Simulation summary

r²SCAN+SOC gives AsSeI [P2₁/c] an undoped electrical conductivity over relaxation time along the best-conducting direction at 900 K of 0.0012 ×10¹⁸ per Ω m s, a σ/τ (no doping, second principal direction, T = 900 K) of 0.00068 ×10¹⁸ per Ω m s and an undoped conductivity-to-relaxation-time ratio in the third most conductive principal direction at 900 K of 0.00028 ×10¹⁸ per Ω m s.